With hybrid DFT (HSE06), we obtain for WTeO6 [R-3] a cell volume per atom of 12.4 A^3/atom.